DFT (PBE) gives YGa₃O₆ [R3] (ε_biax = -2% in the (0001) plane) a volume of 10.8 Å³ per atom.

DFT (PBEsol) predicts that Zn5S4Te [I-4m2] (+1% biaxial strain in the (001) plane) has a mean electron effective mass of 0.14 electron masses.

DFT (r2SCAN) predicts that WTiO₄ [Pmn2₁] (ε_biax = -1% in the (001) plane) has a longest distance from Ti to its first shell of neighbours of 2.053 Å and a strain normal to the (001) plane of 1.235 %.

PBE+D3(BJ) gives WSTe [Cm] (ε_[100] = -0.8%, uniaxial) a hole mass (harmonic mean over directions) of 1.038 m_e, an energy relative to the unstrained cell of 0.195 meV/atom and a uniaxial stress, positive in tension of -0.370 GPa.

PBE+D3(BJ) gives Sr3Fe2O5Br2 [I4/mmm] (+0.5% biaxial strain in the (001) plane) (remark: not the ground state) a strain normal to the (001) plane of -0.698 %.

MACE-MPA-0+D3(BJ) (machine-learned potential) gives MgCdZn₄O₆ [Cm] a shear modulus (Hill average) of 34.57 GPa, a Young's modulus (Hill average) of 94.81 GPa, a Poisson's ratio (Hill average) of 0.371, a longitudinal speed of sound in a polycrystal of 5.614 km/s, a transverse speed of sound in a polycrystal of 2.541 km/s and an elastic Debye temperature of 364.9 K.

DFT (PBE) predicts that Sr2TiSnO6 [I4/m] (on the lattice of Sr2ZrSnO6) (remark: without LO-TO splitting) has a highest zone-center phonon frequency of 670 cm⁻¹.

PBE+D3(BJ) gives MoSeTe [P3̄m1] ((0001)-plane biaxial strain: -3.6%, cell clamped out of plane) a lowest optical phonon at the zone centre (negative if imaginary) of 35.83 cm⁻¹.